formula & space group & system & method & remark & result \\
\hline
the reaction Mo(PhEt)2* → Mo(cyclo[C(CHCH3)CHCHCHCHCH])(PhEt)* + H* on Mo(110) precovered with 0.6 PhEt per nm² & - & 1.75 nm² cell, PhEt: ethylbenzene & optB88-vdW//rev-vdW-DF2 & the same calculation in rev-vdW-DF2 missed its lab check on clean surfaces' barriers & E_a from the adsorbed reactant 0.26 eV; E_TS(covered) − E_TS(clean), both relative to the gas phase 0.06 eV \\
amorphous SiO2 with 4.1 OH per nm² & - & Cl atom (in C2H6ClSi; bonded to Si; accepting an H bond from O) of the adsorbed product of the step O-H* + SiMe3Cl → O-SiMe2Cl* + CH4, coverage 0.69 per nm² & r2SCAN+rVV10 & one small patch, and a learned potential made the glass; the surface is metastable, as it has a lower form; the product may have lower forms & d(Cl–Si) 2.10 angstrom; H···A hydrogen-bond length (accepted from O) 2.23 angstrom; height h above the top non-H atom of the adsorbate-free slab -0.6 angstrom \\
HfCp2Cl2 adsorbed on bare monoclinic WO3(001) & - & intact molecule, surface coverage 0.92 nm^-2 & RPBE-D3//r2SCAN+rVV10 & not checked against measurements; at best metastable, as a reacted form is lower in r2SCAN+rVV10 & adsorption energy (negative if bound) -0.99 eV \\
Zr₆PtSb₂ & P-62m, no. 189 & at the r2SCAN equilibrium geometry & r2SCAN+SOC & - & average Fermi velocity 3.78 ×10⁵ m/s \\
amorphous In-Ga-Zn-O (In:Ga:Zn = 2:1:1) & - & O atom (bonded to 1 In and 3 Zn at 1.93 to 2.24 Å), sample 6, generated by quenching, no defect introduced & HSE06 on r2SCAN geometries & such values missed their lab check; a learned potential made the glass & ¹⁷O quadrupole coupling constant (C_Q) 4.43 MHz \\
Si(100)-(2×1) slab, one OH plus one H per dimer, every OH on the same row side, after Cl substitution of 1.7 OH per square nanometre & - & A = 1.18 nm² per surface cell & r2SCAN+rVV10 & - & Q_Bader (mean, before modification) of surface Si that ends up bonded to 1 added Cl 0.78 e; q_Si from Bader analysis, averaged over surface Si with 1 bonded added Cl, after modification 0.55 e; starting mean length of the surviving Si–Si back bonds at surface Si to which 1 added Cl will be bonded 2.378 angstrom; mean interatomic distance along intact Si–Si back bonds in the modified surface, for surface Si binding 1 added Cl 2.375 angstrom \\
Ta₂Si & I4/mcm, no. 140 & 0.2 at.% Si-rich & PBEsol + transition-state theory with r2SCAN vibrations & the same calculation in r2SCAN missed its lab check on diffusion in compounds; a lower path may exist & E_a(Si, ⊥ c, 300 °C) for net transport, non-tracer 5.02 eV; log10[D_Si (cm² s⁻¹)] for net mass transport, not tracer diffusion, at 100 °C, ⊥ c -72.7; log10[D_Si (cm² s⁻¹)] for net mass transport, not tracer diffusion, at 300 °C, ⊥ c -49.2; log10[D_Si (cm² s⁻¹)] for net mass transport, not tracer diffusion, at 400 °C, ⊥ c -42.5 \\
MFM capacitor at V = 0 (film: Pca21 ZrO₂ (001), both electrodes: IrO₂ (100) with O termination) & - & 8 cation planes thick, rutile IrO2 strained to fit the film, single domain, polarization counted from cubic fluorite, polarity named as it started, at the interface that the polarization points away from & r2SCAN+rVV10 & not checked against measurements; the film didn't stay uniform, so its phase and any polarization are only the starting ones; an electrode reconstructed; an interface reacted; the film reconstructed here & area-normalised count of contacts from film zirconium to electrode iridium 15.0 per nm²; minimum distance between Zr in the film and Ir in the electrode 2.77 angstrom; avg. contact length, film Zr to electrode Ir 3.40 angstrom \\
amorphous In-Ga-Zn-O (In:Ga:Zn = 1:2:1) & - & O atom (bonded to 3 Ga; to 3 Ga and 1 Zn without the defect; 3.93 Å from the defect) at an O vacancy holding one H (charge -1; as H on metal; the missing O was bonded to 3 Ga; nearest metals Ga at 1.4 Å, Zn at 2.0 Å, Ga at 2.3 Å, Zn at 3.0 Å and Ga at 3.2 Å) & LAK on r2SCAN geometries & such values missed their lab check; a learned potential made the glass; metals trap two of the electrons, and in HSE06 such forms are almost never as stable as charge +1 & ¹⁷O quadrupole coupling constant (C_Q) 3.78 MHz \\
gas-phase reaction Si(CH3)3(NHSi(CH3)3) + Si(CH3)(OSiH3)3 → Si(CH3)4 + Si(CH3)3(NHSi(OSiH3)3) & - & second reactant: a molecular model of a methyl; surface modeled: a low-k organosilicate & transition-state theory with Eckart tunneling on PBE0-D3(BJ)//ωB97X-D3(BJ) & not checked against measurements & base-10 logarithm of the limiting high-pressure rate constant k_∞ in cm³ molecule⁻¹ s⁻¹ at 100 °C -51.9; base-10 logarithm of the limiting high-pressure rate constant k_∞ in cm³ molecule⁻¹ s⁻¹ at 200 °C -44.9; base-10 logarithm of the limiting high-pressure rate constant k_∞ in cm³ molecule⁻¹ s⁻¹ at 300 °C -40.4; base-10 logarithm of the limiting high-pressure rate constant k_∞ in cm³ molecule⁻¹ s⁻¹ at 400 °C -37.1 \\
amorphous ZrO2 & - & one N2 molecule, at one cell's bottleneck, centred 1.51 Å from the nearest atom of the undisturbed glass, closest contact N to O 2.03 Å & r2SCAN on r2SCAN+rVV10 geometries & not checked against measurements; a learned potential made the glass; for the intact gas, which may also react with the glass; one of the path's saddles is unconfirmed, so the barrier may be too low; a lower path may be missing & energy barrier for permeation from the gas phase to the highest saddle point on the most favourable path through the glass 5.38 eV; diffusion activation energy E_D (maximum along the most favourable pathway through the glass, measured from the most stable site) 3.41 eV \\
a single Si adatom on bare cubic TaN(100), distorted & - & - & rev-vdW-DF2 & the adatom is metastable, as it's lower once it enters or rearranges the surface; a soft, vacancy-free slab, unlike the real crystal & shortest distance to an N atom at the most stable adsorption site 1.87 angstrom; adatom z coordinate at its ground-state site, with the clean surface's topmost atom at z = 0 1.31 angstrom; Bader charge at the most stable site 0.08 e; magnitude of the adatom's Hirshfeld magnetic moment (spin only) at the lowest-energy site 0.00 μ_B \\
polar orthorhombic (Pca21) HfO2 with Ba on 3.12% of the cation sites and compensating vacancies on 1.56% of the O sites & - & (001) film at -3% biaxial strain, one quasi-random Hf31BaO63 cell, lowest unconstrained path found for polarization reversal in 32 formula units & r2SCAN+rVV10 & - & transition-state cell volume normalised by the number of cation sites 32.38 Å^3; theoretical energy gap (at the transition state) 4.66 eV \\
monolayer NbOCl₂ in the NbOI₂ structure & - & at -2% strain along the halogen-bridged axis with the other axis held, relaxed from a polar start & r2SCAN & the same calculation in r2SCAN+rVV10 missed its lab check & polar displacement of the metals along the metal-oxygen chain axis 0.134 Å \\
fluorinated alpha-Al₂O₃(0001), 15.3 F/nm² & - & reaction Al(NMe2)2* + F* → Al vacancy + AlF(NMe2)2(g) at a top Al atom (originally bonded to 3 O and 3 F), A = 1.37 nm² per surface cell & rev-vdW-DF2//r2SCAN+rVV10 & not checked against measurements; a state may be metastable & energy required for desorption of the etch product 1.67 eV \\
gaseous ICl2 & - & name: iodine dichloride & ωB97X-D3(BJ) & - & net atomic charge of iodine in the Hirshfeld scheme 0.33 e; q_Hirshfeld per Cl atom -0.17 e; Hirshfeld spin population on the I atom 0.48; Hirshfeld N_α − N_β for each Cl atom 0.26 \\